Calculated properties

formula & symmetry & system & theory & result \\
\hline
wurtzite GaN & - & N$_{Ga}$ defect, defect charge +2, Cs point symmetry & RPBE at r2SCAN's lattice & smallest bond length r(N–N) in the defect center 1.401 Å \\
beta-Si3N4 & P63/m & interstitial N, charge 0, C1 but nearly Cs symmetry & RPBE at r2SCAN's lattice & N–N bond length at the defect 1.326 Å \\